When the Ca_Ge defect in zincblende GeSi (F-43m, no. 216) (ordered structure, charge state -2, off-center Ca) is calculated with DFT-HSE06 (remark: from a small supercell, whose images affect the defect strongly), the minimum principal value of the onsite force-constant tensor Φ_ii of the calcium atom is 4.2 eV/Å², the intermediate principal on-site spring constant k_mid of calcium is 4.2 eV/Å² and the Ca self-force constant along the stiffest principal axis is 10.0 eV/Å². When the Ca_Ga defect in GaAs (charge state -1) is calculated with DFT-HSE06 (remark: from a small supercell, whose images affect the defect strongly), the Ca self-force constant (same in all directions) is 8.0 eV/Å². We ran DFT-PBEsol on the Ca_Si defect in 4H-SiC (+1 charge state with 3 unpaired electrons, at the Si k site of the 4H polytype) (remark: its small supercell probably lowers the symmetry; from a small supercell, whose images affect the defect strongly) and found that its minimum principal value of the onsite force-constant tensor Φ_ii of the calcium atom is 8.7 eV/Å², its intermediate principal on-site spring constant k_mid of calcium is 12.2 eV/Å² and its Ca self-force constant along the stiffest principal axis is 12.4 eV/Å². We ran DFT-HSE06 on the Ca_In defect in rhombohedral GaInZnO4 (R3m, no. 160) (ordered approximant, net defect charge -1 e) and found that its minimum principal value of the onsite force-constant tensor Φ_ii of the calcium atom is 6.1 eV/Å², its intermediate principal on-site spring constant k_mid of calcium is 12.9 eV/Å² and its Ca self-force constant along the stiffest principal axis is 12.9 eV/Å².